Computed values

Compound & System & Functional & Remark & Quadrupole coupling C_Q of ⁷¹Ga [MHz] \\
\hline
InGaZnO$_{4}$ quenched into the amorphous state at 270 K ps⁻¹ & Ga atom (bonded to 5 O; to 4 O without the defect; 3.52 Å from the defect) at an O vacancy holding two H (charge 0; as two H on metals; the missing O was bonded to 2 In and 2 Zn; nearest metals Zn at 1.8 Å, Zn at 2.0 Å, In at 2.2 Å, Ga at 3.4 Å and Ga at 3.5 Å) & HSE06 on r2SCAN geometries & such values missed their lab check; a learned potential made the glass; includes a lasting rearrangement of the glass; the sign means little, as η is near 1 & -14.4 \\